Simulation summary

| crystal | symmetry | case | functional | remark | result |
|---|---|---|---|---|---|
| ZrCuGa(110) | F-43m, No. 216 | 6.3 Å film | DFT (LDA) | doubtful: it includes the strain energy of another functional's geometry | specific surface energy 2.19 J m⁻² |
| Sr2PtNSb | P4/mmm, No. 123 | neutral Sb vacancy, 30-atom cell | HSEsol | - | density of states N(E) averaged over approximately EF ± 0.4 eV 0.208 states/eV per atom |
| Sc2SiSe(001) | Cmcm, No. 63 | 3.7 Å film | DFT-r2SCAN | - | computed bandgap 0.00 eV |
| Na2MnSiSe4 | P-4 | neutral Si-on-Mn antisite (site 2 of 2), 32-atom cell, from the pure elements | DFT-HSE06 | doubtful: it includes the strain energy of another functional's geometry | energy of formation 3.42 eV |
| AuCu2SiS4 | I-42m, No. 121 | - | DFT-PBEsol | - | density of states N(E) averaged over approximately EF ± 0.2 eV 0.650 states/eV per atom; VRH shear modulus G 27.52 GPa; Hill-averaged Young's modulus 75.16 GPa; elastic stiffness constant C11 117.4 GPa; elastic stiffness constant C12 90.39 GPa; elastic stiffness constant C13 78.79 GPa |
| Mg5Pd(110) | P4/mmm, No. 123 | 9.1 Å film | r2SCAN+SOC | doubtful: it includes the strain energy of another functional's geometry | specific surface energy 0.89 J m⁻² |
| Hf2Mo4CN5 | C2 | neutral Hf vacancy, 36-atom cell | DFT-HSE06 | - | density of states N(E) averaged over approximately EF ± 0.4 eV 0.232 states/eV per atom |
| V3Mo | Fm-3m, No. 225 | Ti atom occupying a Mo lattice site, 1 in 8 | r2SCAN+D3(BJ) | - | substitutional energy 0.51 eV |